[r2SCAN+SOC] monoclinic Ca₃Zn₄ [C2/m], In_Zn defect (8-fold site), 1 in 20 (remark: doubtful: it includes the strain energy of another functional's geometry): substitutional energy = -0.6 eV
[r2SCAN+rVV10] Hf3Te2 [I4/mmm], Au substituting for Hf (13-fold site), 1 in 15: substitutional energy = 0.8 eV
[HSE06+D3(BJ)] trigonal HfSe₈Te₂Ti₄ [P3̄m1], Al_Ti defect (site 1 of 2), 1 in 12: substitutional energy = 1.8 eV
[r2SCAN+SOC] SnSi3 [Pm], Bi substituting for Sn (site 3 of 3), 1 in 6 (remark: doubtful: it includes the strain energy of another functional's geometry): substitutional energy = 1.0 eV
[PBEsol] ilmenite-type ZnTiO3 [R-3], Ag substituting for Ti, 1 in 8: substitutional energy = 10.8 eV
[optB88-vdW] TaSn2SSe5 [P3m1], Ga substituting for Sn (next to 6 Se), 1 in 8 (remark: doubtful: it includes the strain energy of another functional's geometry): substitutional energy = -0.1 eV
[r2SCAN] tetragonal GeMgY [I4/mmm], Al_Ge defect, 1 in 10: substitutional energy = 1.6 eV
[PET-MAD-S 1.6 (machine-learned potential)] orthorhombic As₄Au₃Ba₂Cu [C222], Sb_As defect (site 3 of 3), 1 in 12: substitutional energy = -0.2 eV
[r2SCAN] tetragonal Co₂HfSi₂ [I4/mmm], Ga_Si defect, 1 in 10: substitutional energy = 1.2 eV
[SevenNet-l3i5 (machine-learned potential)] tetragonal CaO₄Pt₂ [P4₂/mmc], Cu_Pt defect, 1 in 8: substitutional energy = -0.1 eV
[HSE06] L12 PtNi3 [Pm-3m], Au substituting for Pt, 1 in 8 (remark: doubtful: it includes the strain energy of another functional's geometry): substitutional energy = -1.6 eV
[PET-OMat-S (machine-learned potential)] monoclinic Ni₃Y [C2/m], Ta_Y defect (16-fold site), 1 in 9: substitutional energy = 1.0 eV